Computed values

compound & space group & functional & remark & result \\
\hline
Ba2LaRh9 & R-3m & r2SCAN & metallic, and in good metals electrons carry most of the heat & ratio of bulk to shear moduli (K/G) 3.39; longitudinal acoustic velocity 4.20 km s⁻¹; transverse sound velocity 1.93 km s⁻¹; average sound velocity 2.18 km s⁻¹; Debye temp. 243 K; minimum phonon thermal conductivity 0.63 W/m-K \\
Nb4GaSnC2 & P-6m2 & r2SCAN & metallic, and in good metals electrons carry most of the heat & electronic heat conductivity λ$_{e}$ at 300 K by the Wiedemann–Franz–Lorenz law 28 W/m-K; ratio of bulk to shear moduli (K/G) 1.87; longitudinal acoustic velocity 6.18 km s⁻¹; transverse sound velocity 3.45 km s⁻¹; average sound velocity 3.84 km s⁻¹; Debye temp. 462 K; minimum phonon thermal conductivity 1.2 W/m-K \\
Fe$_{3}$Mn$_{2}$Li$_{5}$O$_{10}$ & P$\bar{1}$, triclinic & r2SCAN+U shifted to the HSE06 gap & - & n(589 nm) at 33° from the b axis 2.17; refractive index at 589 nm at 30° to the c axis 2.22; refractive index for 589 nm light polarised at an angle of 39° to the a-axis 2.31 \\
La4Mg3In & R-3m & r2SCAN & - & CIELAB lightness L* 81; a* 0.00; CIELAB yellow-blue coordinate b* -1; colour coordinate C* (CIELAB) 1 \\
NaTl3Th2Te6 & C2/m & r2SCAN+rVV10 & - & principal EFG component V$_{zz}$ at the Na site -0.15 ×10²¹ V/m²; asymmetry parameter of the electric field gradient at Na 0.59; magnitude of C$_{Q}$(Na) 0.377 MHz; position of the highest-frequency peak in the sodium NQR spectrum 0.199 MHz; principal EFG component V$_{zz}$ at the Th site -1.47 ×10²¹ V/m²; asymmetry parameter of the electric field gradient at Th 0.30 \\
Cu$_{5}$Pt$_{5}$B$_{2}$ & F$\bar{4}$3m, cubic & r2SCAN & - & average volume per atom 12.4 Å³ per atom \\
In$_{2}$Mg$_{2}$La & P4/nmm, tetragonal & r2SCAN & - & unscreened free-electron (Drude) plasma energy 3.76 eV; lowest bare plasma energy over all polarisations 2.41 eV; ħω of the lowest plasmon 11.42 eV; −Re(ε)/Im(ε) at a wavelength of 633 nm 0.07; solar energy absorption of an opaque layer 41 %; visible light transmission (VLT) through a 10 nm film 21 % \\
Sc5Co2In2Ga & P4/mbm & r2SCAN & - & product of resistivity and electron mean free path along the least favourable axis 28.5 ×10⁻¹⁶ Ω m² \\